With WC, we obtain for Mg2ZnAl2 (space group P2/m) a density of states within about 0.4 eV of the Fermi energy of 0.407 states/eV per atom. Calculations on B2 rhodium aluminide (space group Pm-3m) with vdW-DF-cx yield a computed VBM–CBM gap of 0.00 eV. Calculations on NiPtGe4 (space group P2/m) (SL with (m, n) = (1, 1)) with PBEsol+DMFT yield a maximum dynamically screened moment of a d shell in the paramagnetic state of 0.035 Bohr magnetons, a largest equal-time local magnetic moment of any d shell of 0.987 Bohr magnetons and a mass enhancement factor of 1.036. Calculations on ordered Ta0.5Nb0.5Ir3 (space group P-3m1) (SL with (m, n) = (2, 2)) with PBEsol yield a density of states within about 0.4 eV of the Fermi energy of 0.410 states/eV per atom. With LDA, we obtain for Pd2Te (space group P63/mmc) a volume of 18.4 A^3/atom. With Stillinger-Weber (force field), we obtain for ordered Zn0.5Cd0.5Se (space group R3m) (SL with (m, n) = (1, 1)) a G_Hill of 30.04 GPa, an E_Hill of 77.28 GPa, a ν (Hill average) of 0.286, a longitudinal sound velocity vl (polycrystalline) of 4.248 km s⁻¹, a transverse elastic wave velocity in the polycrystal of 2.325 km s⁻¹ and an elastic Debye temperature θD of 263.7 K. With HSE06, we obtain for Pt2Pd2Ni2AlGa (space group Pmmm) (2 + 2 superlattice) (remark: doubtful: the cell isn't fully relaxed) a computed VBM–CBM gap of 0.00 eV. With PBEsol, we obtain for ordered V2Al0.5In0.5C (space group P-3m1) (SL with (m, n) = (2, 2)) a volume of 12.4 A^3/atom. Calculations on ordered Hf0.5Ti0.5Br3 (space group P-31m) with HSE06+D3(BJ) (remark: doubtful: it includes the strain energy of another functional's geometry) yield a formation energy of -1.68 eV/atom. With sX-LDA, we obtain for molybdenum diarsenide (MoAs2) (space group P63/mmc) a computed VBM–CBM gap of 0.00 eV. Experiment gives MoAs2 (C2/m) a band gap of 0 eV (a metal, no gap). With HSE06, we obtain for CsCl-type IrAl a volume of 13.3 A^3/atom. With PBEsol, we obtain for IrSi2 (space group C2/m) a computed VBM–CBM gap of 0.00 eV. With PET-OMAD-S (machine-learned potential), we obtain for Ta2Pd5Ir5 (space group P2/m) (SL with (m, n) = (1, 1)) a formation energy of -0.29 eV/atom. Calculations on Sc2NiRuGa2 (space group Pmma) (SL with (m, n) = (1, 1)) with r2SCAN+rVV10 yield a volume of 15.6 A^3/atom. With r2SCAN-L, we obtain for Zn4Ga2MgAl (space group C2/m) (SL with (m, n) = (1, 1)) a density of states within about 0.4 eV of the Fermi energy of 0.299 states/eV per atom. Calculations on UCo2Pt2Sn (space group Imm2) (SL with (m, n) = (1, 1)) with LDA yield a density of states within about 0.4 eV of the Fermi energy of 1.428 states/eV per atom, a spin polarization near the Fermi level of 40.59 % and a maximum site-projected spin moment of 1.046 Bohr magnetons. Calculations on TiNbIr2SiGe (space group P-6m2) (SL with (m, n) = (2, 2)) with r2SCAN (remark: doubtful: the cell's symmetry or starting geometry may have kept it from a lower structure) yield a density of states within about 0.4 eV of the Fermi energy of 0.496 states/eV per atom. Calculations on delafossite copper(I) aluminate (space group R-3m) with r2SCAN yield an electron band mass of 0.72 m₀. With r2SCAN, we obtain for RuPS (space group P21/c) a harmonic mean of the directional hole effective masses of 0.694 m₀. Calculations on ordered MoAs0.5P0.5 (space group Pmm2) (SL with (m, n) = (1, 1)) with PBEsol yield a volume of 15.0 A^3/atom. Calculations on Mo2BC2 (space group Imm2) with PET-MAD-S 1.6 (machine-learned potential) yield a volume of 9.2 A^3/atom. With r2SCAN, we obtain for Ti4CN (space group Pmma) (SL with (m, n) = (2, 2)) an avg. distance from C to its 6 NNs of 2.096 Å. Calculations on Ta6FeRu (space group C2/m) (SL with (m, n) = (2, 2)) with PET-OMat-S (machine-learned potential) yield a volume of 16.7 A^3/atom. With r2SCAN, we obtain for MgTaPtAu (space group P4mm) (SL with (m, n) = (1, 1)) an incompressibility of 155 GPa.